First-principles data

Mo(N(CH3)2)2(NH3) adsorbed on Mo/N-terminated β-Mo2N(001) / rev-vdW-DF2 / shortest bond from adsorbate Mo to surface Mo 2.27 Å / shortest bond from adsorbate N to surface Mo 2.19 Å / longest Mo-N bond length within the adsorbate 2.28 Å / longest C-N bond length within the adsorbate 1.47 Å
Mo(PF2)2(PF3)2 adsorbate on Mo(110) / rev-vdW-DF2 (remark: some starts fell apart, so it may be short-lived) / shortest bond from adsorbate Mo to surface Mo 2.67 Å / shortest bond from adsorbate P to surface Mo 2.37 Å / shortest bond from adsorbate F to surface Mo 2.31 Å / longest Mo-P bond length within the adsorbate 2.38 Å / longest F-P bond length within the adsorbate 1.73 Å